Calculated properties

compound, symmetry, theory, result, experiment
MnV2O7, Cc, r2SCAN+U, calculated density 3.21 g/cm^3; E_hull (compound itself excluded from the hull) 32 meV/atom, -
CsBaRu4As4, P4/mmm, r²SCAN, calculated density 7.02 g/cm^3; atomization energy per atom 4.60 eV atom⁻¹; density of states at the Fermi energy 0.395 per eV per atom, -
Sr2LaV2O7, Cmcm, r²SCAN, calculated density 5.79 g/cm^3; E_hull (compound itself excluded from the hull) 1 meV/atom; atomization energy per atom 6.22 eV atom⁻¹, -
ordered LiSb0.5As0.5, I-4, r²SCAN, calculated density 3.90 g/cm^3; E_hull (compound itself excluded from the hull) 113 meV/atom; atomization energy per atom 2.59 eV atom⁻¹, -
CuPaO3, C2/m, r²SCAN, calculated density 6.52 g/cm^3; E_hull (compound itself excluded from the hull) 131 meV/atom; atomization energy per atom 6.48 eV atom⁻¹, -
V4AlSi2As5, Cmm2, r²SCAN, calculated density 6.19 g/cm^3; E_hull (compound itself excluded from the hull) 254 meV/atom; atomization energy per atom 4.14 eV atom⁻¹; density of states at the Fermi energy 0.21 per eV per atom, -
LaO, P4/nmm, r²SCAN, calculated density 7.27 g/cm^3; E_hull (compound itself excluded from the hull) 64 meV/atom; atomization energy per atom 6.39 eV atom⁻¹; density of states at the Fermi energy 0.45 per eV per atom, -
MgPH, C2, r²SCAN, calculated density 1.80 g/cm^3; E_hull (compound itself excluded from the hull) 27 meV/atom; atomization energy per atom 2.93 eV atom⁻¹, -
Ga2GeO5, P6/m, r²SCAN, calculated density 4.63 g/cm^3; atomization energy per atom 4.83 eV atom⁻¹, Ga2GeO5 (Pnnm): density 4.98 g/cm³
NiVTcO7, P-3, r2SCAN+U+rVV10, calculated density 4.39 g/cm^3; E_hull (compound itself excluded from the hull) 12 meV/atom, -
Ca8Gd15CuO32, C2/m, r²SCAN, calculated density 5.96 g/cm^3; E_hull (compound itself excluded from the hull) 107 meV/atom; atomization energy per atom 6.41 eV atom⁻¹, -
Na2Y2Hg3, I4/mmm, r2SCAN+rVV10, calculated density 7.51 g/cm^3; E_hull (compound itself excluded from the hull) 28 meV/atom; atomization energy per atom 2.28 eV atom⁻¹; density of states at the Fermi energy 0.61 per eV per atom, -
YAl3N4, Pmc21, r²SCAN, calculated density 3.92 g/cm^3; E_hull (compound itself excluded from the hull) 137 meV/atom; atomization energy per atom 5.83 eV atom⁻¹, -
MgTiN2, Pnma, r²SCAN, calculated density 3.64 g/cm^3; E_hull (compound itself excluded from the hull) 36 meV/atom; atomization energy per atom 5.52 eV atom⁻¹, -
Sc8ThGe2S8, Cmcm, r²SCAN, calculated density 4.48 g/cm^3; E_hull (compound itself excluded from the hull) 35 meV/atom; atomization energy per atom 5.56 eV atom⁻¹; density of states at the Fermi energy 0.35 per eV per atom, -
HfFe7Co16Sn7P, F-43m, r²SCAN, calculated density 9.32 g/cm^3; E_hull (compound itself excluded from the hull) 104 meV/atom; atomization energy per atom 4.50 eV atom⁻¹; density of states at the Fermi energy 0.18 per eV per atom, -